C₃Ge₂Si₅ (P3m1) by optB88-vdW => volume per atom 14.1 Å³ per atom
rutile GeO2 (P42/mnm), started as Pnnm by PBE+D3(BJ) => energy difference ΔE vs. the rutile-type polymorph 0.000 meV atom⁻¹